zinc-blende GaAs in F-43m, vacancy on Ga's site, charge -3, no free-carrier scattering, 1e20 defects/cm³ by HSE06 (partly with r2SCAN force constants) + T-matrix and Boltzmann transport (remark: the same calculation in r2SCAN missed its lab check on dopants that give free carriers; the defect's scattering is probably a little low; the change in the bonds probably reaches beyond the atoms calculated; from a small supercell, whose images affect the defect strongly; a lower structure may have been missed; this charge state may not be the stable one) -> lattice thermal conductivity at 300 K (free paths limited by boundaries to 20 nm) 4.83 W/(m K), lattice thermal conductivity at 300 K (free paths limited by boundaries to 100 nm) 8.19 W/(m K), lattice thermal conductivity at 300 K (free paths limited by boundaries to 1000 nm) 13.0 W/(m K)
Si guest atoms at the symmetric (10-11)[1-210] tilt boundary of hcp Ru, sitting substitutionally on Ru positions, solute excess counted as 1.52 solute atoms per nm² by r2SCAN + Landauer transport (remark: this method missed its lab check on pure metals' clean boundaries; may not be converged) -> specific resistance added to the clean boundary's 0.172 fΩ m², specific resistance 0.456 fΩ m², mean electron reflection probability 42.6 %, Landauer conductance per area 0.9331 ×10¹⁵ S/m²
3C-silicon carbide, Na substituting for Si (Na_Si), neutral charge state, spin magnetic moment 3 μB by PBEsol (partly with r2SCAN force constants) + T-matrix and Boltzmann transport (remark: the same calculation in r2SCAN missed its lab check; leaves out scattering by the defect's spin or reorientation; may not be converged in the phonon mesh; the change in the bonds probably reaches beyond the atoms calculated; from a small supercell, whose images affect the defect strongly) -> lattice thermal conductivity at 300 K (1e17 defects/cm³) 480 W/(m K), lattice thermal conductivity at 300 K (1e18 defects/cm³) 461 W/(m K), lattice thermal conductivity at 300 K (1e19 defects/cm³) 372 W/(m K), lattice thermal conductivity at 300 K (1e20 defects/cm³) 202 W/(m K)
Pca2_1 Hf0.5Zr0.5O2 (001) slab in vacuum (6 cation layers), polar axis c, Hf and Zr in alternate planes, with 1 × (O replaced by N on the positive face and H⁺ added on the negative face) per 26 Å² cell by r2SCAN+rVV10 (remark: not checked against measurements) -> mean cation Bader charge in cation layer 1 (counted from the polarization's positive face) 2.54 e, mean cation Bader charge in cation layer 2 (counted from the polarization's positive face) 2.60 e, mean cation Bader charge in cation layer 3 (counted from the polarization's positive face) 2.67 e, mean cation Bader charge in cation layer 4 (counted from the polarization's positive face) 2.67 e, mean cation Bader charge in cation layer 5 (counted from the polarization's positive face) 2.67 e, mean cation Bader charge in cation layer 6 (counted from the polarization's positive face) 2.62 e
molybdenum in Im-3m, Cd_Mo at the unstable stacking fault along the 1/2[11-1] slip path on (112) by r2SCAN (remark: not checked against measurements) -> segregation energy (on the site nearest the fault plane, negative if bound) -0.849 eV
gaseous WCp(CO)2⁺, singlet, cation of: dicarbonyl(cyclopentadienyl)tungsten by PBE0-D3(BJ)//ωB97X-D3(BJ) (remark: a ground state's spin is unsure) -> electronic energy of the triplet relative to the singlet 0.01 eV, electronic energy of the quintet relative to the singlet 0.40 eV
oxygen-vacancy–nitrogen complex near the interface of an amorphous HfO2 film on amorphous In3GaZn2O8, at a depth of 0.5 Å in amorphous In3GaZn2O8 from interface 1 by HSE06 (remark: one site in one model) -> net spin moment (charge state +1) 0.00 μB, length of the N atom's shortest bond, to O (charge state +1) 1.474 Å, intrinsic atomic orbital (IAO) charge of the N atom (charge state +1) -0.71 e
CH3N(C)CH2(ads) → CH3N(C)CH(ads) + H(ads) on the Ni(111) surface by RPBE//rev-vdW-DF2 -> activation barrier from the adsorbed reactant 0.86 eV
dangling bond on an N atom bonded to three Ga, near Si3N4/polar-GaN interfaces, 1.0 Å inside GaN from interface 2 between its (000-1) N face and Si3N4, Fermi level at the GaN valence band maximum, H2 molecule as reference by r2SCAN (remark: one site in one model; the defect moves or rebonds away from this site; not checked against measurements) -> formation energy from the H-passivated site (charge -1) 2.21 eV
α-cristobalite SiO2(101) with 4.9 Q³ silanols/nm², N atom (in C6H18N3Si; bonded to 2 C and Si; one of 2 alike) of the adsorbed product of the step O-H* + SiH(NMe2)3 → O-Si(NMe2)3* + H2, coverage 0.61 × 10¹⁴ cm⁻² by r2SCAN on r2SCAN+rVV10 geometries (remark: the product may have lower forms) -> Bader charge of N (ground state) -1.58 e, Bader charge of N (with the core hole, counting its charge) -1.34 e, adsorbate's gain of Bader electrons with the core hole (which overstates the charge transfer) 0.08
amorphous indium gallium zinc oxide with an atomic ratio of In:Ga:Zn = 1:1:2, O atom (bonded to 1 In and 2 Zn; 2.42 Å from the defect) at an O vacancy holding one H (charge -1; as H on metal; the missing O was bonded to 2 In and 2 Zn; nearest metals Zn at 1.6 Å, In at 1.9 Å, Zn at 2.3 Å, In at 2.8 Å and Zn at 3.5 Å) by HSE06 on r2SCAN geometries (remark: such values missed their lab check; a learned potential made the glass; metals trap two of the electrons, and in HSE06 such forms are almost never as stable as charge +1) -> quadrupole coupling C_Q of ¹⁷O 4.09 MHz
Li2IrIn in F-43m by r2SCAN (remark: not checked against measurements) -> product ρλ of resistivity and mean free path (constant mean free path) 11.5 ×10⁻¹⁶ Ω m²
aqueous cleavage of the Si-O bond of SiF3-OB(OH)3⁻ (a cluster model of borosilicate glass) by water, 3 additional explicit water molecules, pure water, associative mechanism by r2SCAN-D4/SMD//B3LYP-D4 (remark: this method missed its lab check; no saddle was found, so a constrained structure stands in for it) -> Gibbs energy of the fourth transition state relative to the separated reactants (Si-O breaks, 25 °C) 14.4 kJ/mol
silver (111) surface, bare before adsorption, with 6.9 × 10¹⁴ I atoms/cm² adsorbed, reaction 1/2 I2(g) → I(surface), surface unit cell of 0.86 nm² by r2SCAN+rVV10 (remark: this method missed its lab check; a rebuilt layer, which a real surface needn't reach) -> mean reaction energy (from zero up to this coverage) -1.41 eV, mean reaction energy (from 4.6 per nm² up to this coverage) -0.47 eV
an isolated pair of neutral Ga and Nb atoms, lowest electronic state found, the interaction energy over the bare nuclei's repulsion by scalar-relativistic r2SCAN (remark: not checked against measurements) -> screening function (1.3 Å apart) 0.00273, screening function (1.4 Å apart) 0.00192, screening function (1.5 Å apart) 0.00132, screening function (1.6 Å apart) 0.000882, screening function (1.8 Å apart) 0.000342, screening function (2 Å apart) 2.72e-05
gas-phase silyl group transfer between Zn(C2H5)2 and SiH2Cl2 producing Zn(SiHCl2)(C2H5) and C2H6 by transition-state theory with Eckart tunneling on ωB97M-V//ωB97X-D3(BJ) (remark: not checked against measurements) -> log10 of the rate constant in cm³ molecule⁻¹ s⁻¹ (100 °C, high-pressure limit) -35.8, log10 of the rate constant in cm³ molecule⁻¹ s⁻¹ (200 °C, high-pressure limit) -31.5, log10 of the rate constant in cm³ molecule⁻¹ s⁻¹ (300 °C, high-pressure limit) -28.6, log10 of the rate constant in cm³ molecule⁻¹ s⁻¹ (400 °C, high-pressure limit) -26.6
gas-phase dissociation InMe2(NH3) → InMe2 + NH3 by B2GP-PLYP-D3(BJ)//ωB97X-D3(BJ) (remark: not checked against measurements) -> bond dissociation energy at 0 K 0.48 eV
clean amorphous InGaZnO4, surface Zn atom (bonded to 3 O, and to C of the adsorbate; 1.6 Å below the adsorbate-free surface's top heavy atom) beside intact adsorbed GaMe3, coverage 0.86 × 10¹⁴ cm⁻² by r2SCAN on r2SCAN+rVV10 geometries (remark: one small patch, and a learned potential made the glass; at best metastable, as a reacted form is lower) -> Bader charge of Zn (ground state) 1.25 e, Bader charge of Zn (with the core hole, counting its charge) 1.76 e
bare CoSi2(111), ending in a Si-Co-Si trilayer, C atom (bonded to O, and to Co of the surface) of intact adsorbed CO, coverage 0.91 per nm² by r2SCAN+rVV10 -> bond length C-O 1.15 Å, bond length C-Co (to the surface) 1.74 Å, height above the adsorbate-free surface's top heavy atom 1.4 Å
decomposition of adsorbed CCCC to adsorbed CCC and adsorbed atomic carbon on Al/Sc-terminated Al3Sc(111) by harmonic transition-state theory on RPBE//rev-vdW-DF2 (remark: an adsorbed atom has sunk below the surface) -> log10 of the backward rate constant in s⁻¹ (300 °C, per site at unit coverages) -3.1
Ir(acac)3 on Ir(111) precovered with 5.0 × 10¹⁴ O atoms/cm², 1.61 nm² cell, acac: acetylacetonate by rev-vdW-DF2 -> net Bader charge on the adsorbate 0.15 e, work function change on adsorption -1.96 eV, highest harmonic wavenumber of the adsorbate 3110 cm-1
the reaction HCOOH* → CHOH* + O* on Cu(111) by harmonic transition-state theory on rev-vdW-DF2 (remark: this method missed its lab check on barriers) -> log10 of the forward rate constant in s⁻¹ (200 °C) -8.0, log10 of the forward rate constant in s⁻¹ (300 °C) -4.5, log10 of the forward rate constant in s⁻¹ (400 °C) -2.1, log10 of the backward rate constant in s⁻¹ (300 °C, per site at unit coverages) 10.1, log10 of the reaction probability per collision from the gas (300 °C) -17.0
hydrogen interstitial defect in amorphous In-Ga-Zn oxide of metal composition In:Ga:Zn = 1:2:1, 171-atom model no. 8 by DD-PBE0 (remark: a learned potential made the glass; not checked against measurements) -> transition level below conduction band (+1/-1, between each charge's most stable site, counting only the hydride at -1) -0.03 eV, transition level below conduction band (+1/-1, between each charge's most stable site) 0.29 eV
bilayer of H-MoSTe (S-Mo-Te from the bottom) on MoSe2 with its upper layer shifted 7/12 of the cell's long diagonal from AbA AcA stacking, sites lettered from the bottom, anions in capitals, strained to a common lattice, AbA BaB is at 1/3 by r2SCAN+rVV10 (remark: not checked against measurements) -> energy relative to AbA BaB stacking 15.47 meV per unit cell, interlayer spacing between the facing atomic planes 3.211 Å, electrostatic potential step (vacuum above minus below) 1421.5 mV
H/Si(111) at a coverage of one H on every top-layer Si atom, etch step (*Si)3SiCl + H2O(g) → (*Si)2SiCl(OH) + *SiH (H2O breaking the Si-Si back bond), 1.15 nm² supercell by transition-state theory on HSE06-D3(BJ)//r2SCAN+rVV10 with a CCSD(T) cluster correction (remark: r2SCAN+rVV10 missed its lab check on barriers) -> log10 of the rate of crossing the barrier in s⁻¹ (from the gas at 1 Torr, per free site, 25 °C) -32.6, log10 of the rate of crossing the barrier in s⁻¹ (from the gas at 1 Torr, per free site, 250 °C) -17.6, log10 of the rate of crossing the barrier in s⁻¹ (from the gas at 1 Torr, per free site, 600 °C) -9.5, log10 of the rate constant of crossing the barrier in s⁻¹ (from the adsorbed state, 25 °C) -26.1
InP (F-43m) with Cd on 1.56% of the In sites (3.1×10²⁰ cm⁻³), periodic array of neutral dopants, at the undoped r2SCAN+rVV10 lattice, no spin-orbit coupling by r2SCAN (remark: not checked against measurements) -> Fermi level below the valence band edge 0.109 eV, Fermi level below the conduction band edge 1.162 eV
a regular In-O bond near the interface of amorphous Al2O3 on amorphous In3GaZn2O8, 3.3 Å into the amorphous In3GaZn2O8 from interface 2, total charge 0, reaction: In-O + H2 → In-H + H-O by HSE06 (remark: one path at one site in one model; the bonds that change differ from those named; an end point may not be fully relaxed; the path dips below its end; not checked against measurements) -> energy of the final state relative to the neutral site alone and H2 in the gas 0.59 eV
MoOCl adsorbed on Si-terminated hexagonal MoSi2(10-11) by detailed balance with unit sticking on optB88-vdW//rev-vdW-DF2 (remark: the same calculation in rev-vdW-DF2 missed its lab check on binding energies) -> log10 of the desorption rate constant in s⁻¹ (200 °C) -37.6, log10 of the desorption rate constant in s⁻¹ (300 °C) -27.7, log10 of the desorption rate constant in s⁻¹ (400 °C) -20.8
the aqueous cleavage of the Si-O bond of SiF3-OSi(CH3)3 (a cluster model of a silylated oxide or low-k film) by F⁻, 3 further explicit waters, etchant at 1 mol/L, associative path by r2SCAN-D4/SMD//B3LYP-D4 (remark: this method missed its lab check) -> Gibbs energy of the first intermediate relative to the separated reactants (adduct, 25 °C) -14.8 kJ/mol, Gibbs energy of the second transition state relative to the separated reactants (Si-O forms, 25 °C) 0.8 kJ/mol, Gibbs energy of the second intermediate relative to the separated reactants (adduct, 25 °C) -7.1 kJ/mol, Gibbs energy of the third transition state relative to the separated reactants (3 H transfers, 25 °C) 18.1 kJ/mol, Gibbs energy of the third intermediate relative to the separated reactants (adduct, 25 °C) 1.6 kJ/mol, Gibbs energy of the fourth transition state relative to the separated reactants (Si-O breaks, 25 °C) 9.4 kJ/mol
non-crystalline AlN, reaction Al-N + HBr → Al-Br + H-N of one molecule with one Al-N bond, one representative bond, d(Al–N) = 1.87 Å, forming ∠Al–N–Al = 110° and 114°, attacked Al bound to 4 N, leaving N to 3 Al by PBE0-D3(BJ) on r2SCAN+rVV10 geometries (remark: a learned potential made the glass) -> theoretical gap of the cell at Γ (before the molecule comes) 4.45 eV
the aqueous equilibrium [Cu(H2O)4]⁺ + CH4N2O ⇌ [Cu(CH4N2O)(H2O)2]⁺ + 2 H2O, ligand, in any protonation state: urea by PBE0-D3(BJ)/SMD//B3LYP-D4 with 12 explicit outer waters (remark: the same calculation in ωB97M-V/SMD missed its lab check; the method's mean absolute error on like measurements is 2.2 log units) -> log10 of the binding constant at 25 °C 0.9
wurtzite GaN with compensating vacancies on 4.17% of the cation sites and compensating vacancies on 4.17% of the N sites, stress-free, Ga46N46 cell, single domain by LDA (remark: not checked against measurements) -> piezoelectric constant d33 2.9 pm/V, piezoelectric constant d31 -2.3 pm/V, piezoelectric constant d15 -4.1 pm/V, piezoelectric constant d33,f of a clamped film (along c) 1.69 pm/V